When nonpolar layered hexagonal GaN with its layers held flat and zinc substituting for 2.08% of the cations and oxygen for 2.08% of the anions (zero external stress, random alloy modelled by one Ga47ZnN47O SQS) is calculated with HSE06 on r2SCAN+rVV10 geometries (remark: not checked against measurements), the valence-band maximum relative to that of the wurtzite phase, aligned at the anions is 0.46 eV and the CBM relative to wurtzite CBM (aligned at the anions) is -0.01 eV.
We ran HSE06 on r2SCAN+rVV10 geometries on rock salt GaN with Lu on 50% of the cation sites (stress-free, one quasi-random Ga24Lu24N48 cell) (remark: not checked against measurements) and found that its valence-band maximum relative to that of the wurtzite phase, aligned at the anions is 0.78 eV and its CBM relative to wurtzite CBM (aligned at the anions) is 0.03 eV.
When sphalerite-structure AlN:(Zn,Ta) with 8.33 at.% Zn and 4.17 at.% Ta relative to all cations (zero external stress, random alloy modelled by one Al42Zn4Ta2N48 SQS) is calculated with HSE06 on r2SCAN+rVV10 geometries (remark: not checked against measurements), the valence-band maximum relative to that of the wurtzite phase, aligned at the anions is 0.91 eV and the CBM relative to wurtzite CBM (aligned at the anions) is -0.72 eV.
We ran HSE06 on r2SCAN+rVV10 geometries on cubic rocksalt (B1) AlN with zinc and zirconium substituting 16.7% and 16.7% of the cations, respectively (zero external stress, random alloy modelled by one Al32Zn8Zr8N48 SQS) (remark: not checked against measurements) and found that its valence-band maximum relative to that of the wurtzite phase, aligned at the anions is 0.16 eV and its CBM relative to wurtzite CBM (aligned at the anions) is -0.36 eV.
When zinc blende Al0.83Sc0.17N with Lu on 4.17% of the cation sites (stress-free, one quasi-random Al38Sc8Lu2N48 cell) is calculated with HSE06 on r2SCAN+rVV10 geometries (remark: not checked against measurements), the valence-band maximum relative to that of the wurtzite phase, aligned at the anions is -0.01 eV and the CBM relative to wurtzite CBM (aligned at the anions) is -1.01 eV.
We ran HSE06 on r2SCAN+rVV10 geometries on zinc blende AlN with Mg on 25% of the cation sites and Si on 25% of the cation sites (stress-free, one quasi-random Al24Mg12Si12N48 cell) (remark: not checked against measurements) and found that its valence-band maximum relative to that of the wurtzite phase, aligned at the anions is 0.04 eV and its CBM relative to wurtzite CBM (aligned at the anions) is -0.81 eV.
When rock salt Ga0.75Sc0.25N with O on 6.25% of the anion sites and compensating vacancies on 2.08% of the cation sites (stress-free, one quasi-random Ga35Sc12N45O3 cell) is calculated with HSE06 on r2SCAN+rVV10 geometries (remark: not checked against measurements), the valence-band maximum relative to that of the wurtzite phase, aligned at the anions is -0.11 eV and the CBM relative to wurtzite CBM (aligned at the anions) is 0.29 eV.
We ran HSE06 on r2SCAN+rVV10 geometries on rock salt ZnO with Cd on 41.7% of the cation sites (stress-free, one quasi-random Zn28Cd20O48 cell) (remark: not checked against measurements) and found that its valence-band maximum relative to that of the wurtzite phase, aligned at the anions is 0.22 eV and its CBM relative to wurtzite CBM (aligned at the anions) is 0.04 eV.